r2SCAN on r2SCAN+rVV10 geometries gives an In atom (bonded to 2 Si of the surface) of reacted InCl3 (split into In (on Si) and 3 × Cl (on Si)) on clean Si(100)-p(2×2) with buckled dimers (coverage = 0.85/nm2) (remark: other products may be lower) an initial-state Bader charge of In (no core hole) of 0.51 e.
r2SCAN+rVV10 with HSE06 band edges gives a manganese interstitial defect in hexagonal boron nitride (remark: a lower state may be missing; less sure for a partly filled d or f shell; an unsure finite-size correction; the host's gap may be too narrow) a (+2/+1) defect level above the top of the valence band of 1.80 eV and a (+2/+1) defect level below the bottom of the conduction band of 3.71 eV.